## La2Cu3GaGe4 (space group P-4m2)
DFT-r2SCAN results
N_4p(EF) of Ge in states/(eV·Ge atom): 0.21

## orthorhombic CuAg6Au5 (space group Immm)
DFT-r2SCAN results
N_3d(EF) of Cu in states/(eV·Cu atom): 0.10
N_4d(EF) of Ag in states/(eV·Ag atom): 0.041
N_5d(EF) of Au in states/(eV·Au atom): 0.078

## rhombohedral Mg4MnNb3N8 (space group R-3m)
DFT-r2SCAN results
N_3d(EF) of Mn in states/(eV·Mn atom): 0.91
N_4d(EF) of Nb in states/(eV·Nb atom): 0.84
N_2p(EF) of N in states/(eV·N atom): 0.22

## rhombohedral Sc4Pt2Ga (space group R-3m)
DFT-r2SCAN results
N_3d(EF) of Sc in states/(eV·Sc atom): 0.75
N_5d(EF) of Pt in states/(eV·Pt atom): 0.092
N_4s(EF) of Ga in states/(eV·Ga atom): 0.059
N_4p(EF) of Ga in states/(eV·Ga atom): 0.16

## tetragonal Ca2YIn3 (space group P4/mmm)
DFT-r2SCAN results
N_3d(EF) of Ca in states/(eV·Ca atom): 0.24
N_4d(EF) of Y in states/(eV·Y atom): 0.70
N_5s(EF) of In in states/(eV·In atom): 0.037
N_5p(EF) of In in states/(eV·In atom): 0.33

## AgZn3 (space group P63/mmc)
DFT-r2SCAN results
N_4d(EF) of Ag in states/(eV·Ag atom): 0.032
N_3d(EF) of Zn in states/(eV·Zn atom): 0.004

## ScIr3B3 (space group P63/m)
DFT-r2SCAN results
N_3d(EF) of Sc in states/(eV·Sc atom): 0.34
N_5d(EF) of Ir in states/(eV·Ir atom): 0.41
N_2p(EF) of B in states/(eV·B atom): 0.21

## MgV4GaC2 (space group P-6m2)
DFT-r2SCAN results
N_3d(EF) of V in states/(eV·V atom): 0.90
N_4s(EF) of Ga in states/(eV·Ga atom): 0.012
N_4p(EF) of Ga in states/(eV·Ga atom): 0.14
N_2p(EF) of C in states/(eV·C atom): 0.044

## ScMgIr2 (space group Fm-3m)
DFT-r2SCAN results
N_3d(EF) of Sc in states/(eV·Sc atom): 0.33
N_5d(EF) of Ir in states/(eV·Ir atom): 0.33

## VCoPd (space group C2/m)
DFT-r2SCAN results
N_3d(EF) of V in states/(eV·V atom): 0.81
N_3d(EF) of Co in states/(eV·Co atom): 0.40
N_4d(EF) of Pd in states/(eV·Pd atom): 0.18

## tetragonal SrRhAl3 (space group P4/nmm)
DFT-r2SCAN results
N_4d(EF) of Sr in states/(eV·Sr atom): 0.30
N_4d(EF) of Rh in states/(eV·Rh atom): 0.97
N_3p(EF) of Al in states/(eV·Al atom): 0.25

## monoclinic Na2Cu2PuTe4 (space group C2/m)
r²SCAN+rVV10 results
N_3d(EF) of Cu in states/(eV·Cu atom): 0.14
N_6d(EF) of Pu in states/(eV·Pu atom): 0.055
N_5f(EF) of Pu in states/(eV·Pu atom): 2.03
N_5s(EF) of Te in states/(eV·Te atom): 0.002
N_5p(EF) of Te in states/(eV·Te atom): 0.19

## tetragonal LaCuAlSi2 (space group I-4m2)
DFT-r2SCAN results
N_5d(EF) of La in states/(eV·La atom): 0.58
N_4f(EF) of La in states/(eV·La atom): 0.14
N_3d(EF) of Cu in states/(eV·Cu atom): 0.15
N_3p(EF) of Al in states/(eV·Al atom): 0.16
N_3p(EF) of Si in states/(eV·Si atom): 0.28

## orthorhombic MnAgZn3 (space group Cmcm)
DFT-r2SCAN results
N_3d(EF) of Mn in states/(eV·Mn atom): 0.41
N_4d(EF) of Ag in states/(eV·Ag atom): 0.026
N_3d(EF) of Zn in states/(eV·Zn atom): 0.005

## Cs2EuV4O12 (space group P4/mmm)
DFT-r2SCAN results
N_5d(EF) of Eu in states/(eV·Eu atom): 0.052
N_4f(EF) of Eu in states/(eV·Eu atom): 4.81
N_3d(EF) of V in states/(eV·V atom): 0.57
N_2p(EF) of O in states/(eV·O atom): 0.056

## orthorhombic Cu14AuGa (space group Amm2)
DFT-r2SCAN results
N_3d(EF) of Cu in states/(eV·Cu atom): 0.10
N_5d(EF) of Au in states/(eV·Au atom): 0.096
N_4s(EF) of Ga in states/(eV·Ga atom): 0.062
N_4p(EF) of Ga in states/(eV·Ga atom): 0.48

## Ni3IrZn4 (space group Pmmm)
DFT-r2SCAN results
N_3d(EF) of Ni in states/(eV·Ni atom): 0.35
N_5d(EF) of Ir in states/(eV·Ir atom): 0.28
N_3d(EF) of Zn in states/(eV·Zn atom): 0.012

## tetragonal TiWN2 (space group P4/mmm)
DFT-r2SCAN results
N_3d(EF) of Ti in states/(eV·Ti atom): 0.72
N_5d(EF) of W in states/(eV·W atom): 0.94
N_2p(EF) of N in states/(eV·N atom): 0.14

## Heusler LiNi2Ge
DFT-r2SCAN results
N_3d(EF) of Ni in states/(eV·Ni atom): 0.82
N_4s(EF) of Ge in states/(eV·Ge atom): 0.049
N_4p(EF) of Ge in states/(eV·Ge atom): 0.45

## cubic Mn2VGa (space group Fm-3m)
DFT-r2SCAN results
N_3d(EF) of Mn in states/(eV·Mn atom): 0.45
N_3d(EF) of V in states/(eV·V atom): 0.47
N_4s(EF) of Ga in states/(eV·Ga atom): 0.042
N_4p(EF) of Ga in states/(eV·Ga atom): 0.29

## ZnGa4 (space group P4/mmm)
DFT-r2SCAN results
N_3d(EF) of Zn in states/(eV·Zn atom): 0.018
N_4s(EF) of Ga in states/(eV·Ga atom): 0.072
N_4p(EF) of Ga in states/(eV·Ga atom): 0.38

## TbFe6Ga6 (space group Immm)
DFT-r2SCAN results
N_5d(EF) of Tb in states/(eV·Tb atom): 0.39
N_3d(EF) of Fe in states/(eV·Fe atom): 0.49
N_4s(EF) of Ga in states/(eV·Ga atom): 0.024
N_4p(EF) of Ga in states/(eV·Ga atom): 0.26

## La2Rh4PtSb3 (space group P-4m2)
DFT-r2SCAN results
N_5d(EF) of La in states/(eV·La atom): 0.47
N_4f(EF) of La in states/(eV·La atom): 0.10
N_4d(EF) of Rh in states/(eV·Rh atom): 0.49
N_5d(EF) of Pt in states/(eV·Pt atom): 0.45
N_5s(EF) of Sb in states/(eV·Sb atom): 0.032
N_5p(EF) of Sb in states/(eV·Sb atom): 0.42

## tetragonal Pu2TcAu (space group P4/mmm)
DFT-r2SCAN results
N_6d(EF) of Pu in states/(eV·Pu atom): 0.48
N_5f(EF) of Pu in states/(eV·Pu atom): 1.72
N_4d(EF) of Tc in states/(eV·Tc atom): 0.31
N_5d(EF) of Au in states/(eV·Au atom): 0.096

## orthorhombic V12MnAl3 (space group Pmmm)
DFT-r2SCAN results
N_3d(EF) of V in states/(eV·V atom): 0.94
N_3d(EF) of Mn in states/(eV·Mn atom): 0.28
N_3p(EF) of Al in states/(eV·Al atom): 0.15

## monoclinic Sc3Zr2Fe2 (space group C2/m)
DFT-r2SCAN results
N_3d(EF) of Sc in states/(eV·Sc atom): 0.77
N_4d(EF) of Zr in states/(eV·Zr atom): 1.01
N_3d(EF) of Fe in states/(eV·Fe atom): 0.39

## orthorhombic Yb3CoSn6 (space group Cmcm)
DFT-r2SCAN results
N_5d(EF) of Yb in states/(eV·Yb atom): 0.33
N_4f(EF) of Yb in states/(eV·Yb atom): 0.75
N_3d(EF) of Co in states/(eV·Co atom): 0.65
N_5s(EF) of Sn in states/(eV·Sn atom): 0.029
N_5p(EF) of Sn in states/(eV·Sn atom): 0.22

## tetragonal ErCo4B4 (space group P42/nmc)
DFT-r2SCAN results
N_5d(EF) of Er in states/(eV·Er atom): 0.26
N_3d(EF) of Co in states/(eV·Co atom): 0.51
N_2p(EF) of B in states/(eV·B atom): 0.16

## CaBiTiO5 (space group P21/c)
DFT-r2SCAN results
N_3d(EF) of Ca in states/(eV·Ca atom): 0.016
N_6s(EF) of Bi in states/(eV·Bi atom): 0.27
N_6p(EF) of Bi in states/(eV·Bi atom): 0.022
N_3d(EF) of Ti in states/(eV·Ti atom): 0.12
N_2p(EF) of O in states/(eV·O atom): 0.15

## monoclinic PdSbSe4 (space group C2/m)
r²SCAN+rVV10 results
N_4d(EF) of Pd in states/(eV·Pd atom): 0.58
N_5s(EF) of Sb in states/(eV·Sb atom): 0.39
N_5p(EF) of Sb in states/(eV·Sb atom): 0.088
N_4p(EF) of Se in states/(eV·Se atom): 0.65

## trigonal AgAuTa2S4 (space group P-3m1)
DFT-r2SCAN results
N_4d(EF) of Ag in states/(eV·Ag atom): 0.013
N_5d(EF) of Au in states/(eV·Au atom): 0.017
N_5d(EF) of Ta in states/(eV·Ta atom): 0.28
N_3p(EF) of S in states/(eV·S atom): 0.032

## rhombohedral Ca3TaNb3N8 (space group R-3m)
DFT-r2SCAN results
N_3d(EF) of Ca in states/(eV·Ca atom): 0.13
N_5d(EF) of Ta in states/(eV·Ta atom): 0.14
N_4d(EF) of Nb in states/(eV·Nb atom): 0.72
N_2p(EF) of N in states/(eV·N atom): 0.12